Calculated properties

Within vdW-DF-C09, the neutral Li vacancy in LiFeP (P4/nmm) (periodic cell with 24 atoms) is found to have a density of states within about 0.4 eV of the Fermi level of 0.711 states/eV per atom.
Within DFT (LDA), In<sub>4</sub>AlGaP<sub>4</sub>As<sub>2</sub> (C222) is found to have a formation energy of -0.3 eV/atom.
An Au dopant on a Ni site in Na<sub>2</sub>NiO<sub>2</sub> (C2/m) (1/7 substitution) was studied in DFT-PBEsol (remark: doubtful: it relaxed to a cell whose proportions differ from the given one's by over 8%), where its net spin moment of the cell equals 1 μB and its largest spin moment on one atom equals 0.370 μB.
Within DFT-r2SCAN, a Nb dopant on a Ta site in TaSiAs (P4/nmm) (1/8 substitution) is found to have a density of states within about 0.4 eV of the Fermi level of 0.227 states/eV per atom.
CaCdF<sub>4</sub> (C2/m) was studied in HSE06@PBE, where its calculated band gap equals 6.4 eV.
B3 magnesium oxide(110) surface (film thickness 6.5 Å) was studied in DFT-r2SCAN, where its calculated band gap equals 3.5 eV. As measured, bulk MgO (rock-salt, Fm-3m) has a band gap of 7.8 eV (approximate).
Ni<sub>2</sub>SbPS<sub>6</sub> (P31m) was studied in SevenNet-l3i5 (machine-learned potential) (remark: doubtful: it includes the strain energy of another functional's geometry), where its formation energy equals -0.2 eV/atom.
Within WC, the (100) surface of CoFe (Cmmm) (6.9 Å film) (remark: doubtful: it includes the strain energy of another functional's geometry) is found to have a surface energy of 3.6 J/m2.
The (111) facet of gold (Au) (film thickness 21.2 Å) was studied in DFT-PBE (remark: doubtful: it includes the strain energy of another functional's geometry), where its surface energy equals 0.6 J/m2. Measurements on Au (Fm-3m) find a mean surface energy of 1.37 J/m² (measurement temperature uncertain).
Within PBE+D3, the neutral Te vacancy (site 2 of 4) in ordered Mg<sub>0.25</sub>Cd<sub>0.75</sub>Te (P3m1) (32-atom cell, μ<sub>i</sub> = μ<sub>i</sub>(pure element)) (remark: doubtful: it includes the strain energy of another functional's geometry) is found to have a formation energy of 2.6 eV.
The (100) facet of tungsten diarsenide (WAs<sub>2</sub>) (C2/m) (film thickness 16.0 Å) was studied in DFT-r2SCAN, where its work function equals 4.7 eV.
Within DFT-PBEsol, ordered Al<sub>0.5</sub>Ga<sub>0.5</sub>H<sub>3</sub> (Imma) is found to have a longitudinal speed of sound in a polycrystal of 6.362 km/s, a transverse speed of sound in a polycrystal of 4.079 km/s and an elastic Debye temperature of 585.2 K.